First-principles data

- Ca₂Au₂Pb in P4/mbm, #127, Pb-site Bi (Bi(Pb)), on 1 of 6 sublattice sites: MACE-MPA-0 (machine-learned potential) substitution energy -0.3 eV
- ZrMoS4 in P-6m2, Cl substituting for S (next to 3 Zr), 1 in 16: PBE+D3(BJ) substitution energy -0.8 eV
- Ge₆STe₅ in P1, #1, Ge-site In (In(Ge)) (site 1 of 6), on 1 of 12 sublattice sites: DFT (PBEsol) substitution energy 0.0 eV
- Nb2CSn MAX phase in P63/mmc, Cl substituting for C, 1 in 8: MACE-MPA-0 (machine-learned potential) substitution energy 2.9 eV
- cobalt monoselenide (CoSe) in P3̄m1, #164, Co-site Cu (Cu(Co)), on 1 of 18 sublattice sites: DFT (PBEsol) substitution energy 0.1 eV
- Mo3VS8 in Pmm2, Re substituting for Mo (site 1 of 3), 1 in 6: r2SCAN+D3(BJ)-ATM+SOC (remark: doubtful: it includes the strain energy of another functional's geometry) substitution energy 1.4 eV
- BeZnO₂ in P3m1, #156, Be-site Li (Li(Be)), on 1 of 9 sublattice sites: PBE+D3(BJ) (remark: doubtful: it includes the strain energy of another functional's geometry) substitution energy 2.1 eV
- SnPb₃TeSe₃ in Cm, #8, Te-site Bi (Bi(Te)), on 1 of 4 sublattice sites: DFT (PBEsol) (remark: doubtful: it includes the strain energy of another functional's geometry) substitution energy 1.1 eV